Computed values

We ran DFT-PBEsol on AuCu (Pm-3m, no. 221) and found that its density of states within about 0.4 eV of the Fermi level is 0.279 states/eV per atom.